- N solute at the Σ3 (112)[1$\bar{1}$0] STGB in fcc Rh, area per solute atom of 0.71 nm²: DFT (r2SCAN) (remark: not checked against measurements) free-surface segregation energy from an interstitial site in bulk Rh (negative if bound) (solute at its most stable site on either fracture surface) -2.43 eV